Simulation summary

CaLaPd2As2 (space group P-3m1, #164) by hybrid DFT (HSE06) → average DOS within approximately ±0.4 eV of the Fermi level 0.246 states/eV per atom
Zr3Ge2 (space group P4/mbm), Hf substituting for Zr (6-fold site), 8.33% Hf by r2SCAN+SOC → average DOS within approximately ±0.4 eV of the Fermi level 0.682 states/eV per atom
Ba2MgAu4Si3 (space group P-4m2, #115) by r2SCAN+SOC → average DOS within approximately ±0.4 eV of the Fermi level 0.394 states/eV per atom
Ag2SbF8 (space group C2/m) by hybrid DFT (HSE06) → average DOS within approximately ±0.4 eV of the Fermi level 0.171 states/eV per atom
Ti2SiMoC4 (space group P3m1, #156), Ga-on-Si substitution (Ga_Si) (site 1 of 2), 1 out of 6 by r2SCAN+rVV10 → average DOS within approximately ±0.4 eV of the Fermi level 0.368 states/eV per atom
Ca2AgGa6Sn (space group P-4m2), neutral Sn-on-Ca antisite, 30-atom cell by DFT (r2SCAN) → average DOS within approximately ±0.4 eV of the Fermi level 0.250 states/eV per atom
CoCuAl (space group F-43m, #216), Pt-on-Cu substitution (Pt_Cu), 1 out of 8 by DFT (PBEsol) (remark: doubtful) → average DOS within approximately ±0.4 eV of the Fermi level 1.054 states/eV per atom, spin polarization near the Fermi level -3.78 %, total spin magnetic moment of the cell 1.069 μB, largest local magnetic moment (spin contribution) 0.996 μB
SiSn (space group I-4m2), Mg substituting for Sn (next to 4 Sn), 1 in 25 by MS-PBEl → average DOS within approximately ±0.4 eV of the Fermi level 0.126 states/eV per atom
Ag6InSn (space group P-6m2, #187) by optB86b-vdW (remark: doubtful) → average DOS within approximately ±0.4 eV of the Fermi level 0.261 states/eV per atom
Ga3AlN2Sb2 (space group P1, #1), neutral vacant Ga site (Va_Ga) (site 1 of 6), 32-atom host supercell by DFT (PBEsol) → average DOS within approximately ±0.4 eV of the Fermi level 0.202 states/eV per atom
WC-type molybdenum mononitride, Na-on-Mo substitution (Na_Mo), 1 out of 27 by DFT-LDA → average DOS within approximately ±0.4 eV of the Fermi level 0.505 states/eV per atom
BaRuIrO6 (space group P312, #149) by DFT (r2SCAN) → average DOS within approximately ±0.4 eV of the Fermi level 0.425 states/eV per atom, spin polarization near the Fermi level -18.26 %, largest local magnetic moment (spin contribution) 0.441 μB